Computed values

Task: estimate the LDA result for the (001) face of CoPSe [No. 198] (5.5 Å film).
Answer: vacuum work function 4.94 eV

Task: estimate the r²SCAN result for BaSrW$_2$O$_8$ [No. 82].
Answer: V/N 15.8 Å^3/atom